Simulation summary

- AuPd$_{4}$Pt$_{3}$ (space group C2/m, no. 12): DFT-r2SCAN net magnetic moment 0.29 μB per atom
- HfTiZn$_{4}$ (space group F$\bar{4}$3m, no. 216): DFT-r2SCAN net magnetic moment 0.41 μB per atom
- Fe$_{2}$MgMn$_{2}$O$_{16}$P$_{4}$ (space group P1, no. 1): r²SCAN+U net magnetic moment 0.00 μB per atom
- Ba$_{2}$NbO$_{4}$ (space group I4/mmm, no. 139): DFT-r2SCAN net magnetic moment 0.00 μB per atom
- Ba$_{3}$NiO$_{5}$ (space group I4/mcm, no. 140): r²SCAN+U net magnetic moment 0.44 μB per atom
- C$_{3}$Sc$_{4}$Sn$_{3}$V$_{2}$ (space group C2/c, no. 15): DFT-r2SCAN net magnetic moment 0.09 μB per atom
- SnTiY (space group P4/nmm, no. 129): DFT-r2SCAN net magnetic moment 0.20 μB per atom
- Bi2CuO3(SO4) (space group C2/c): DFT-r2SCAN net magnetic moment 0.00 μB per atom